Computed values

Within HSE06, a Si atom (bonded to 3 O at 1.60 to 1.62 Å and 1 N at 1.69 Å; 4.2 Å from the defect's centre; 0.4 Å into the amorphous SiO2 from the interface) at interstitial O (charge 0; 0.5 Å into the amorphous Si3N4 from the interface) in a stack of SiO2 on Si3N4 (remark: one small model of the interface) is found to have an IAO partial charge on Si in the ground state of 1.73 e.
Within HSE06, a Si atom (bonded to 1 N at 1.76 Å, 1 O at 1.79 Å and 2 C at 1.80 to 1.82 Å; bonded to the added N; 0.9 Å into the 4H-SiC from the interface) at N on C's site with added H (charge +2; 0.5 Å into the 4H-SiC from the interface) in a stack of SiO2 on 4H-SiC(11-20) (remark: one small model of the interface) is found to have an IAO partial charge on Si in the ground state of 1.32 e.
A Si atom (bonded to 3 O at 1.71 Å and 1 Hf at 3.13 Å; 1.3 Å from the defect's centre; 1.6 Å into the amorphous SiO2 from the Si/SiO2 interface at the channel's upper face) at an O vacancy (charge 0; 2.2 Å into the amorphous SiO2 from the SiO2/HfO2 interface nearest the channel's upper face) in a stack of HfO2/SiO2 on Si(110) was studied in HSE06 (remark: one small model of the interface), where its IAO partial charge on Si in the ground state equals 0.98 e.
A Si atom (bonded to 3 O at 1.59 to 1.63 Å and 1 N at 1.72 Å; 3.0 Å from the defect's centre; 0.9 Å into the amorphous Si4O5N2 from the interface) at an N vacancy (charge 0; spin moment 1 μB; 3.0 Å into the amorphous Si4O5N2 from the interface) in a stack of Si4O5N2 on Si(001) was studied in HSE06 (remark: one small model of the interface; atoms move off their sites), where its IAO partial charge on Si in the ground state equals 1.73 e.
Within HSE06, a Si atom (bonded to 3 Ge at 2.36 to 2.38 Å and 1 Si at 2.38 Å; 5.5 Å from the defect's centre; 6.0 Å into the Si0.5Ge0.5 from the Si0.5Ge0.5/SiO2 interface at the channel's upper face) at interstitial H (charge +1; 8.1 Å into the Si0.5Ge0.5 from the Si0.5Ge0.5/SiO2 interface at the channel's lower face) in a stack of HfO2/SiO2/Si0.5Ge0.5(001) (channel strained to Si) (remark: one small model of the interface; the alloy is an ordered stand-in; includes a wider rearrangement of the stack; atoms move off their sites) is found to have an IAO partial charge on Si in the ground state of 0.07 e.
Within HSE06, a Si atom (bonded to 3 N at 1.70 to 1.75 Å; 0.0 Å from the defect's centre; 5.1 Å into the amorphous Si3N4 from the interface at the N face (000-1) of Al0.25Ga0.75N) at a Si dangling bond (backed by three N) (charge 0; spin moment 1 μB; 5.1 Å into the amorphous Si3N4 from the interface at the N face (000-1) of Al0.25Ga0.75N) in a stack of Si3N4 on the polar faces of Al0.25Ga0.75N (remark: one small model of the interface) is found to have an IAO partial charge on Si in the ground state of 1.09 e.
Within HSE06, a Si atom (bonded to 3 O at 1.53 to 1.56 Å; 2.0 Å from the defect's centre; 5.8 Å into the amorphous SiO2 from the interface) at an O vacancy (charge +2; 5.8 Å into the amorphous SiO2 from the interface) in a stack of (100)-oriented orthorhombic Hf0.5Zr0.5O2 on amorphous SiO2 (remark: one small model of the interface; the alloy is an ordered stand-in) is found to have an IAO partial charge on Si in the ground state of 1.91 e.